{"compound": "Hf2BCl2", "space_group": "R-3m", "method": "rev-vdW-DF2", "crystallographic density Dx [g/cc]": 7.83, "DOS at the Fermi level [per eV per atom]": 0.22}
{"compound": "Mg₃Li₄O₅", "space_group": "R3̄m", "method": "BEEF-vdW", "crystallographic density Dx [g/cc]": 2.77}
{"compound": "PdLi₆K₂", "space_group": "R3̄m", "method": "r2SCAN", "crystallographic density Dx [g/cc]": 1.42, "E_compound − E_competing phases [meV per atom]": 59, "E_coh [eV/atom]": 1.76, "DOS at the Fermi level [per eV per atom]": 0.35}
{"compound": "Sn₃Ti₄C₂", "space_group": "P6̄m2", "method": "r2SCAN", "crystallographic density Dx [g/cc]": 6.56, "E_compound − E_competing phases [meV per atom]": 45, "E_coh [eV/atom]": 5.53, "DOS at the Fermi level [per eV per atom]": 0.35}
{"compound": "Cu₂As", "space_group": "P6̄2m", "method": "r2SCAN", "crystallographic density Dx [g/cc]": 7.78, "E_coh [eV/atom]": 3.41, "DOS at the Fermi level [per eV per atom]": 0.477}
{"compound": "KAu(IO3)4", "space_group": "P-1", "method": "r2SCAN", "crystallographic density Dx [g/cc]": 5.32, "E_compound − E_competing phases [meV per atom]": 37, "E_coh [eV/atom]": 2.83}
{"compound": "CsCl-type AgSc", "method": "PBE", "crystallographic density Dx [g/cc]": 6.25, "E_coh [eV/atom]": 3.61, "DOS at the Fermi level [per eV per atom]": 0.77}
{"compound": "ferruccite (NaBF₄)", "space_group": "Cmcm", "experimental value": "density 2.47 g/cm³ (293.15 K)", "method": "r2SCAN", "crystallographic density Dx [g/cc]": 2.63, "E_compound − E_competing phases [meV per atom]": -186, "E_coh [eV/atom]": 4.94}